Simulation summary

Compound, System, Theory, Remark, Result
wet-etch step in which aqueous F⁻ breaks the Si-Cl bond of Si(SiH3)3-Cl (a model cluster for silicon previously etched with a halogen), "associative attack at 1 molar etchant, with 4 more water molecules included explicitly", r2SCAN-D4/SMD//B3LYP-D4, this method missed its lab check, "Gibbs energy of the reactant complex relative to the separated reactants (25 °C) 28.2 kJ/mol; Gibbs energy of the intermediate relative to the separated reactants (adduct, 25 °C) -19.9 kJ/mol; Gibbs energy of the product complex relative to the separated reactants (25 °C) -27.7 kJ/mol"
H3O⁺-assisted hydrolysis of In(OH)2(H2O)–PH2 (a cluster mimicking InP) at the In–P bond in water, "3 additional explicit water molecules, 1 M etchant, hydrolysis", DLPNO-CCSD(T)/CBS//B3LYP-D4 plus ωB97M-V/SMD solvation, this method missed its lab check; includes the metal's uptake of water; the metal may hold too few waters, "Gibbs energy of the reactant complex relative to the separated reactants (25 °C) -32.2 kJ/mol; Gibbs energy of the first transition state relative to the separated reactants (H transfer, 25 °C) 66.2 kJ/mol; Gibbs energy of the intermediate relative to the separated reactants (with the bond whole and no new group other than water on the metal, 25 °C) 4.5 kJ/mol; Gibbs energy of the second transition state relative to the separated reactants (In-P breaks, 25 °C) 8.6 kJ/mol; Gibbs energy of the product complex relative to the separated reactants (25 °C) 3.9 kJ/mol"
Ge wet-etch step modeled by Ge-Ge cleavage of the GeH2(OH)-GeH3 cluster with F⁻(aq), "associative attack at 1 molar etchant, with 3 more water molecules included explicitly", ωB97M-V/SMD//B3LYP-D4, this method missed its lab check, "Gibbs energy of the reactant complex relative to the separated reactants (25 °C) 30.1 kJ/mol; Gibbs energy of the first intermediate relative to the separated reactants (adduct, 25 °C) 48.0 kJ/mol; Gibbs energy of the second transition state relative to the separated reactants (Ge-Ge breaks, 25 °C) 112.5 kJ/mol; Gibbs energy of the second intermediate relative to the separated reactants (with the bond broken and a new group on the center, 25 °C) 107.3 kJ/mol; Gibbs energy of the third intermediate relative to the separated reactants (with the bond broken and a new group on the center, 25 °C) 110.8 kJ/mol; Gibbs energy of the fourth transition state relative to the separated reactants (H transfer, 25 °C) 126.7 kJ/mol"
splitting of the silicon–hydrogen bond of SiH(GeH3)F–H (a cluster mimicking SiGe) by the HF2⁻ anion in water, "associative attack at 1 molar etchant, with 3 more water molecules included explicitly", r2SCAN-D4/SMD//B3LYP-D4, this method missed its lab check, "Gibbs energy of the reactant complex relative to the separated reactants (25 °C) 29.0 kJ/mol; Gibbs energy of the intermediate relative to the separated reactants (adduct, 25 °C) 8.6 kJ/mol; Gibbs energy of the second transition state relative to the separated reactants (Si-H breaks and H transfer, 25 °C) 42.8 kJ/mol; Gibbs energy of the product complex relative to the separated reactants (25 °C) -96.3 kJ/mol"
"water-induced Ge–H bond rupture in Ge(SiH3)2(OH)–H, a cluster model for SiGe, in aqueous solution", "3 additional explicit water molecules, pure water, direct pathway without an adduct", LC-ωPBE-D3(BJ)/SMD//B3LYP-D4, this method missed its lab check, "Gibbs energy of the reactant complex relative to the separated reactants (25 °C) 13.5 kJ/mol; Gibbs energy of the transition state relative to the separated reactants (Ge-O forms, Ge-H breaks and 2 H transfers, 25 °C) 165.8 kJ/mol; Gibbs energy of the product complex relative to the separated reactants (25 °C) 5.7 kJ/mol"
Si–O bond cleavage in Si(OSiH3)3-OSiH3 (a cluster model of SiO2) by F⁻ in aqueous solution, "associative attack at 1 molar etchant, with 3 more water molecules included explicitly", ωB97M-V/C-PCM//B3LYP-D4, this method missed its lab check, "Gibbs energy of the reactant complex relative to the separated reactants (25 °C) 50.3 kJ/mol; Gibbs energy of the intermediate relative to the separated reactants (adduct, 25 °C) 27.4 kJ/mol; Gibbs energy of the second transition state relative to the separated reactants (Si-O breaks, 25 °C) 79.2 kJ/mol; Gibbs energy of the product complex relative to the separated reactants (25 °C) 33.3 kJ/mol"
the aqueous cleavage of the Ga-O bond of Ga(OH)F(H2O)-OGa(OH)2(H2O) (a cluster model of Ga2O3) by HF with H3O⁺, "3 further explicit waters, etchant at 1 mol/L, its parts already together, a path on which the metal first binds the new group", ωB97M-V/SMD//B3LYP-D4, "this method missed its lab check; includes the metal's uptake of water; the metal may hold too few waters; forms with a further bridge, which can be much lower, were left out", "Gibbs energy of the reactant complex relative to the separated reactants (25 °C) -40.7 kJ/mol; Gibbs energy of the first transition state relative to the separated reactants (Ga-F forms, 25 °C) -24.4 kJ/mol; Gibbs energy of the intermediate relative to the separated reactants (with the bond whole and a new group other than water on the metal, 25 °C) -76.2 kJ/mol; Gibbs energy of the second transition state relative to the separated reactants (Ga-O breaks and H transfer, 25 °C) -29.1 kJ/mol; Gibbs energy of the product complex relative to the separated reactants (25 °C) -41.4 kJ/mol"
H2O2-induced oxidation in water of the Ge–Si linkage in a Ge(SiH3)3–SiH3 cluster representing SiGe, "+3 explicit H2O, 1 M etchant, 1-step oxidation", LC-ωPBE-D3(BJ)/SMD//B3LYP-D4, this method missed its lab check, "Gibbs energy of the reactant complex relative to the separated reactants (25 °C) 28.4 kJ/mol; Gibbs energy of the transition state relative to the separated reactants (Ge-O forms, Si-O forms, Ge-Si breaks, O-O breaks and 3 H transfers, 25 °C) 141.0 kJ/mol; Gibbs energy of the product complex relative to the separated reactants (25 °C) -371.5 kJ/mol"
the aqueous cleavage of the Ge-O bond of Ge(OH)3-OGeH3 (a cluster model of GeO2) by HCl, "3 further explicit waters, etchant at 1 mol/L, its parts already together, associative path", LC-ωPBE-D3(BJ)/SMD//B3LYP-D4, this method missed its lab check, "Gibbs energy of the reactant complex relative to the separated reactants (25 °C) 11.2 kJ/mol; Gibbs energy of the first transition state relative to the separated reactants (Ge-Cl forms and H transfer, 25 °C) 16.5 kJ/mol; Gibbs energy of the intermediate relative to the separated reactants (adduct, 25 °C) 16.2 kJ/mol; Gibbs energy of the second transition state relative to the separated reactants (Ge-O breaks, 25 °C) 32.4 kJ/mol; Gibbs energy of the product complex relative to the separated reactants (25 °C) 17.8 kJ/mol"
aqueous Ge-Si oxidation by CH3CO3H (SiGe cluster model: GeHF2-SiH3), "microsolvated by 3 additional H2O, c(etchant) = 1 mol/L, oxidation in multiple steps", r2SCAN-D4/SMD//B3LYP-D4, this method missed its lab check, "Gibbs energy of the reactant complex relative to the separated reactants (25 °C) 19.5 kJ/mol; Gibbs energy of the intermediate relative to the separated reactants (with the bond whole, 25 °C) 57.7 kJ/mol; Gibbs energy of the second transition state relative to the separated reactants (2 Ge-O bonds form, Ge-Si breaks, O-O breaks and 2 H transfers, 25 °C) 59.2 kJ/mol; Gibbs energy of the product complex relative to the separated reactants (25 °C) -434.2 kJ/mol"
Si–N bond cleavage by F⁻ in the silicon nitride cluster model SiF3-NHSiH3 in aqueous solution, "no further explicit waters, etchant at 1 mol/L, associative path", PBE0-D3(BJ)/SMD//B3LYP-D4, "this method missed its lab check; with so few waters the separated reactants lie too high, so the etchant seems too reactive", "Gibbs energy of the reactant complex relative to the separated reactants (25 °C) -27.3 kJ/mol; Gibbs energy of the first transition state relative to the separated reactants (Si-F forms, 25 °C) -8.5 kJ/mol; Gibbs energy of the intermediate relative to the separated reactants (adduct, 25 °C) -111.0 kJ/mol; Gibbs energy of the product complex relative to the separated reactants (25 °C) 107.1 kJ/mol"
H3O⁺-mediated Si–N hydrolysis in the SiN_x cluster model Si(NH2)3-NHSiH3 in aqueous acid, "associative attack at 1 molar etchant, with 3 more water molecules included explicitly", DLPNO-CCSD(T)/CBS//B3LYP-D4 plus ωB97M-V/SMD solvation, this method missed its lab check, "Gibbs energy of the reactant complex relative to the separated reactants (25 °C) -23.0 kJ/mol; Gibbs energy of the first transition state relative to the separated reactants (Si-O forms, 25 °C) -0.6 kJ/mol; Gibbs energy of the first intermediate relative to the separated reactants (adduct, 25 °C) -18.8 kJ/mol; Gibbs energy of the second transition state relative to the separated reactants (3 H transfers, 25 °C) 5.3 kJ/mol; Gibbs energy of the second intermediate relative to the separated reactants (adduct, 25 °C) -76.1 kJ/mol; Gibbs energy of the third transition state relative to the separated reactants (Si-O forms, 25 °C) -17.9 kJ/mol"
"reaction SiH2(OH)-SiH2OH + H2O (Si-Si cleavage, aqueous, Si cluster model)", "in neat water with 3 additional explicit waters, associative route", ωB97M-V/SMD//B3LYP-D4, this method missed its lab check, "Gibbs energy of the reactant complex relative to the separated reactants (25 °C) 9.4 kJ/mol; Gibbs energy of the first intermediate relative to the separated reactants (adduct, 25 °C) 92.2 kJ/mol; Gibbs energy of the second transition state relative to the separated reactants (Si-Si breaks, 25 °C) 107.7 kJ/mol; Gibbs energy of the second intermediate relative to the separated reactants (with the bond broken and a new group on the center, 25 °C) 69.8 kJ/mol; Gibbs energy of the third transition state relative to the separated reactants (3 H transfers, 25 °C) 73.8 kJ/mol; Gibbs energy of the product complex relative to the separated reactants (25 °C) -105.2 kJ/mol"
the aqueous cleavage of the Ti-O bond of TiF3-OTi(OH)3 (a cluster model of TiO2) by F⁻, "3 further explicit waters, etchant at 1 mol/L, a path on which the metal first binds the new group", ωB97M-V/C-PCM//B3LYP-D4, "this method missed its lab check; includes the metal's uptake of water; the metal may hold too few waters; forms with a further bridge, which can be much lower, were left out", "Gibbs energy of the reactant complex relative to the separated reactants (25 °C) -48.7 kJ/mol; Gibbs energy of the first transition state relative to the separated reactants (Ti-F forms and H transfer, 25 °C) -23.1 kJ/mol; Gibbs energy of the first intermediate relative to the separated reactants (with the bond whole and a new group other than water on the metal, 25 °C) -89.4 kJ/mol; Gibbs energy of the second transition state relative to the separated reactants (3 H transfers, 25 °C) -32.7 kJ/mol; Gibbs energy of the second intermediate relative to the separated reactants (with the bond whole and a new group other than water on the metal, 25 °C) -72.6 kJ/mol; Gibbs energy of the third transition state relative to the separated reactants (Ti-O breaks, 25 °C) -38.5 kJ/mol"
Si-Si bond cleavage in Si(SiH3)(OH)F-SiH3 (a cluster model of silicon) by HF2⁻ in aqueous solution, "associative attack at 1 molar etchant, with 3 more water molecules included explicitly", r2SCAN-D4/SMD//B3LYP-D4, this method missed its lab check, "Gibbs energy of the reactant complex relative to the separated reactants (25 °C) 12.4 kJ/mol; Gibbs energy of the first transition state relative to the separated reactants (Si-F forms and H transfer, 25 °C) 17.1 kJ/mol; Gibbs energy of the first intermediate relative to the separated reactants (adduct, 25 °C) 3.3 kJ/mol; Gibbs energy of the second transition state relative to the separated reactants (Si-Si breaks, 25 °C) 48.0 kJ/mol; Gibbs energy of the second intermediate relative to the separated reactants (with the bond broken and a new group on the center, 25 °C) 35.8 kJ/mol; Gibbs energy of the third transition state relative to the separated reactants (2 H transfers, 25 °C) 32.1 kJ/mol"
"Si–C scission (cluster: Si(OH)F2-CH3, model for: low-k SiCOH, etchant: aq. F⁻)", "associative attack at 1 molar etchant, with 3 more water molecules included explicitly", ωB97M-V/SMD//B3LYP-D4, this method missed its lab check, "Gibbs energy of the reactant complex relative to the separated reactants (25 °C) 21.3 kJ/mol; Gibbs energy of the first transition state relative to the separated reactants (Si-F forms, 25 °C) 24.1 kJ/mol; Gibbs energy of the intermediate relative to the separated reactants (adduct, 25 °C) 13.0 kJ/mol; Gibbs energy of the second transition state relative to the separated reactants (Si-O forms, Si-C breaks and H transfer, 25 °C) 151.5 kJ/mol; Gibbs energy of the product complex relative to the separated reactants (25 °C) -89.8 kJ/mol"
the aqueous oxidation of the Si-H bond of Si(BH3⁻)(SiH3)(OH)-H (a cluster model of silicon with boron) by H2O2, "3 further explicit waters, etchant at 1 mol/L, one-step oxidation", LC-ωPBE-D3(BJ)/SMD//B3LYP-D4, this method missed its lab check, "Gibbs energy of the reactant complex relative to the separated reactants (25 °C) 25.8 kJ/mol; Gibbs energy of the transition state relative to the separated reactants (Si-O forms, H-O forms, Si-H breaks, O-O breaks and 4 H transfers, 25 °C) 165.4 kJ/mol; Gibbs energy of the product complex relative to the separated reactants (25 °C) -419.3 kJ/mol"
wet-etch step in which HBr in water breaks the Ga-P bond of the GaP cluster model Ga(OH)2(H2O)-PH2, "route starting with metal binding of the new group, in 1 M pre-associated etchant with 3 extra explicit solvent waters", r2SCAN-D4/SMD//B3LYP-D4, this method missed its lab check; includes the metal's uptake of water; the metal may hold too few waters, "Gibbs energy of the reactant complex relative to the separated reactants (25 °C) -29.3 kJ/mol; Gibbs energy of the first transition state relative to the separated reactants (Ga-Br forms, 25 °C) -9.9 kJ/mol; Gibbs energy of the first intermediate relative to the separated reactants (with the bond whole and a new group other than water on the metal, 25 °C) -49.2 kJ/mol; Gibbs energy of the second transition state relative to the separated reactants (3 H transfers, 25 °C) 6.3 kJ/mol; Gibbs energy of the second intermediate relative to the separated reactants (with the bond whole and a new group other than water on the metal, 25 °C) -27.7 kJ/mol; Gibbs energy of the product complex relative to the separated reactants (25 °C) -43.9 kJ/mol"
wet-etch step in which HCl in water breaks the Si-O bond of the SiO2 cluster model Si(OSiH3)F2-OSiH3, "microsolvated by 3 additional H2O, c(preassociated etchant) = 1 mol/L, associative path", PBE0-D3(BJ)/SMD//B3LYP-D4, this method missed its lab check, "Gibbs energy of the reactant complex relative to the separated reactants (25 °C) 26.2 kJ/mol; Gibbs energy of the first transition state relative to the separated reactants (Si-O forms, 25 °C) 65.2 kJ/mol; Gibbs energy of the first intermediate relative to the separated reactants (adduct, 25 °C) 58.1 kJ/mol; Gibbs energy of the second transition state relative to the separated reactants (Si-Cl forms and H transfer, 25 °C) 99.0 kJ/mol; Gibbs energy of the second intermediate relative to the separated reactants (adduct, 25 °C) 89.0 kJ/mol; Gibbs energy of the third transition state relative to the separated reactants (Si-O breaks, 25 °C) 104.0 kJ/mol"
Al–N bond cleavage in Al(OH)2(H2O)-NHAl(OH)2(H2O) (a cluster model of AlN) by H2PO4⁻ in aqueous solution, "3 extra explicit H2O, [etchant] = 1 M, incoming ligand coordinates to the metal first", ωB97M-V/C-PCM//B3LYP-D4, "this method missed its lab check; includes the metal's uptake of water; the metal may hold too few waters; forms with a further bridge, which can be much lower, were left out", "Gibbs energy of the reactant complex relative to the separated reactants (25 °C) -23.7 kJ/mol; Gibbs energy of the first transition state relative to the separated reactants (Al-O forms, 25 °C) -0.2 kJ/mol; Gibbs energy of the intermediate relative to the separated reactants (with the bond whole and a new group other than water on the metal, 25 °C) -51.8 kJ/mol; Gibbs energy of the second transition state relative to the separated reactants (Al-N breaks, 25 °C) -18.7 kJ/mol; Gibbs energy of the product complex relative to the separated reactants (25 °C) -85.3 kJ/mol"
the aqueous cleavage of the Si-C bond of Si(OH)3-C(SiH3)3 (a cluster model of SiC or SiCO) by OH⁻, "3 further explicit waters, etchant at 1 mol/L, associative path", PBE0-D3(BJ)/SMD//B3LYP-D4, this method missed its lab check, "Gibbs energy of the reactant complex relative to the separated reactants (25 °C) -21.6 kJ/mol; Gibbs energy of the first transition state relative to the separated reactants (Si-O forms, 25 °C) 46.2 kJ/mol; Gibbs energy of the intermediate relative to the separated reactants (adduct, 25 °C) 22.6 kJ/mol; Gibbs energy of the second transition state relative to the separated reactants (Si-C breaks and H transfer, 25 °C) 46.5 kJ/mol; Gibbs energy of the product complex relative to the separated reactants (25 °C) -76.2 kJ/mol"
hydrolysis of the Ge–Si bond in the SiGe cluster model Ge(SiH3)2F-SiH3 by H2O in aqueous solution, "in neat water with 3 additional explicit waters, associative route", LC-ωPBE-D3(BJ)/SMD//B3LYP-D4, this method missed its lab check, "Gibbs energy of the reactant complex relative to the separated reactants (25 °C) 13.6 kJ/mol; Gibbs energy of the second transition state relative to the separated reactants (Ge-Si breaks and 2 H transfers, 25 °C) 173.2 kJ/mol; Gibbs energy of the product complex relative to the separated reactants (25 °C) 6.1 kJ/mol"
Si-N bond-breaking step for H-rich SiN_x:H or polysilazane (cluster model SiH3-NHSiH3) reacting with H3PO4 in water, "adduct-free direct pathway, 1 M etchant, 3 added explicit waters", ωB97M-V/C-PCM//B3LYP-D4, this method missed its lab check, "Gibbs energy of the reactant complex relative to the separated reactants (25 °C) 28.1 kJ/mol; Gibbs energy of the transition state relative to the separated reactants (Si-O forms and Si-N breaks, 25 °C) 55.3 kJ/mol; Gibbs energy of the product complex relative to the separated reactants (25 °C) -24.1 kJ/mol"
aqueous cleavage of the Si-N bond of Si(SiH3)(NH2)2-NHSiH3 (a cluster model of silicon-rich nitride) by F⁻, "associative attack at 1 molar etchant, with 3 more water molecules included explicitly", ωB97M-V/C-PCM//B3LYP-D4, this method missed its lab check, "Gibbs energy of the reactant complex relative to the separated reactants (25 °C) 32.9 kJ/mol; Gibbs energy of the first transition state relative to the separated reactants (Si-F forms, 25 °C) 59.4 kJ/mol; Gibbs energy of the first intermediate relative to the separated reactants (adduct, 25 °C) 32.6 kJ/mol; Gibbs energy of the second intermediate relative to the separated reactants (adduct, 25 °C) 72.0 kJ/mol; Gibbs energy of the product complex relative to the separated reactants (25 °C) 15.7 kJ/mol"
HF-induced Si-Si cleavage of the SiGe model cluster SiH(GeH3)(SiH3)-SiH3 in water, "associative attack at 1 molar etchant, with 3 more water molecules included explicitly", ωB97M-V/C-PCM//B3LYP-D4, this method missed its lab check, "Gibbs energy of the reactant complex relative to the separated reactants (25 °C) 43.5 kJ/mol; Gibbs energy of the intermediate relative to the separated reactants (adduct, 25 °C) 97.4 kJ/mol; Gibbs energy of the second transition state relative to the separated reactants (Si-Si breaks and H transfer, 25 °C) 130.5 kJ/mol; Gibbs energy of the product complex relative to the separated reactants (25 °C) -36.9 kJ/mol"
Si–O bond cleavage in Si(OSiH3)(OH)F-OSiH3 (a cluster model of SiO2) by HF2⁻ in aqueous solution, "associative attack at 1 molar etchant, with 3 more water molecules included explicitly", PBE0-D3(BJ)/SMD//B3LYP-D4, this method missed its lab check, "Gibbs energy of the reactant complex relative to the separated reactants (25 °C) 16.2 kJ/mol; Gibbs energy of the first transition state relative to the separated reactants (Si-F forms and 2 H transfers, 25 °C) 39.2 kJ/mol; Gibbs energy of the intermediate relative to the separated reactants (adduct, 25 °C) 16.2 kJ/mol; Gibbs energy of the second transition state relative to the separated reactants (Si-O breaks and H transfer, 25 °C) 50.1 kJ/mol; Gibbs energy of the product complex relative to the separated reactants (25 °C) 7.5 kJ/mol"
cleavage of the Si–O bond of Si(OH)F2-OH by HF in the presence of H3O⁺ in water, "microsolvated by 3 additional H2O, c(preassociated etchant) = 1 mol/L, associative path", DLPNO-CCSD(T)/CBS//B3LYP-D4 plus ωB97M-V/SMD solvation, this method missed its lab check, "Gibbs energy of the reactant complex relative to the separated reactants (25 °C) 34.0 kJ/mol; Gibbs energy of the first transition state relative to the separated reactants (Si-F forms, 25 °C) 51.2 kJ/mol; Gibbs energy of the first intermediate relative to the separated reactants (adduct, 25 °C) 20.3 kJ/mol; Gibbs energy of the second transition state relative to the separated reactants (H transfer, 25 °C) 22.6 kJ/mol; Gibbs energy of the second intermediate relative to the separated reactants (adduct, 25 °C) 6.6 kJ/mol; Gibbs energy of the third transition state relative to the separated reactants (Si-O breaks, 25 °C) 21.3 kJ/mol"
Si–Ge bond cleavage in SiH(SiH3)2-GeH3 (a cluster model of SiGe) by HF2⁻ in aqueous solution, "associative attack at 1 molar etchant, with 3 more water molecules included explicitly", PBE0-D3(BJ)/SMD//B3LYP-D4, this method missed its lab check, "Gibbs energy of the reactant complex relative to the separated reactants (25 °C) 32.1 kJ/mol; Gibbs energy of the first transition state relative to the separated reactants (Si-F forms, 25 °C) 68.3 kJ/mol; Gibbs energy of the intermediate relative to the separated reactants (adduct, 25 °C) 64.7 kJ/mol; Gibbs energy of the second transition state relative to the separated reactants (Si-Ge breaks and 2 H transfers, 25 °C) 121.1 kJ/mol; Gibbs energy of the product complex relative to the separated reactants (25 °C) -2.7 kJ/mol"
the aqueous cleavage of the Si-Cl bond of Si(OSiH3)(OH)2-Cl (a cluster model of SiO2 with leftover Cl) by water (helped by HF), "3 further explicit waters, etchant at 1 mol/L, associative path", ωB97M-V/SMD//B3LYP-D4, this method missed its lab check, "Gibbs energy of the reactant complex relative to the separated reactants (25 °C) 19.6 kJ/mol; Gibbs energy of the first transition state relative to the separated reactants (Si-O forms and H transfer, 25 °C) 45.1 kJ/mol; Gibbs energy of the intermediate relative to the separated reactants (adduct, 25 °C) 30.5 kJ/mol; Gibbs energy of the second transition state relative to the separated reactants (Si-Cl breaks and H transfer, 25 °C) 32.0 kJ/mol; Gibbs energy of the product complex relative to the separated reactants (25 °C) -10.7 kJ/mol"
the aqueous cleavage of the Si-Si bond of Si(SiH3)(CH3)(OH)-SiH3 (a cluster model of silicon with carbon) by HF2⁻, "3 further explicit waters, etchant at 1 mol/L, associative path", ωB97M-V/SMD//B3LYP-D4, this method missed its lab check, "Gibbs energy of the reactant complex relative to the separated reactants (25 °C) 18.3 kJ/mol; Gibbs energy of the first transition state relative to the separated reactants (Si-F forms, 25 °C) 58.9 kJ/mol; Gibbs energy of the first intermediate relative to the separated reactants (adduct, 25 °C) 46.2 kJ/mol; Gibbs energy of the second transition state relative to the separated reactants (Si-Si breaks, 25 °C) 63.3 kJ/mol; Gibbs energy of the second intermediate relative to the separated reactants (with the bond broken and a new group on the center, 25 °C) 45.4 kJ/mol; Gibbs energy of the third transition state relative to the separated reactants (3 H transfers, 25 °C) 50.2 kJ/mol"
wet-chemical scission of the organosilicate low-k model compound Si(CH3)3–OSiH3 at its Si–O bond by F⁻ plus NH4⁺ in aqueous medium, "microsolvated by 3 additional H2O, c(preassociated etchant) = 1 mol/L, associative path", ωB97M-V/C-PCM//B3LYP-D4, this method missed its lab check, "Gibbs energy of the reactant complex relative to the separated reactants (25 °C) 39.0 kJ/mol; Gibbs energy of the first transition state relative to the separated reactants (Si-F forms, 25 °C) 83.1 kJ/mol; Gibbs energy of the intermediate relative to the separated reactants (adduct, 25 °C) 76.5 kJ/mol; Gibbs energy of the second transition state relative to the separated reactants (Si-O breaks, 25 °C) 79.5 kJ/mol; Gibbs energy of the product complex relative to the separated reactants (25 °C) 51.5 kJ/mol"
the aqueous cleavage of the Si-O bond of Si(OSiH3)(OH)2-OSiH3 (a cluster model of SiO2) by H2SO4, "3 further explicit waters, etchant at 1 mol/L, its parts already together, associative path", PBE0-D3(BJ)/SMD//B3LYP-D4, this method missed its lab check, "Gibbs energy of the reactant complex relative to the separated reactants (25 °C) 8.1 kJ/mol; Gibbs energy of the first transition state relative to the separated reactants (Si-O forms and 2 H transfers, 25 °C) 68.6 kJ/mol; Gibbs energy of the intermediate relative to the separated reactants (adduct, 25 °C) 66.6 kJ/mol; Gibbs energy of the second transition state relative to the separated reactants (Si-O breaks, 25 °C) 72.8 kJ/mol; Gibbs energy of the product complex relative to the separated reactants (25 °C) 34.6 kJ/mol"